gaseous MnCp(CO)(PF3), name: carbonyl(cyclopentadienyl)(trifluorophosphine)manganese by ωB97M-V//ωB97X-D3(BJ) (remark: a ground state's spin is unsure) => S–T gap E_singlet − E_triplet (without ZPVE) 0.19 eV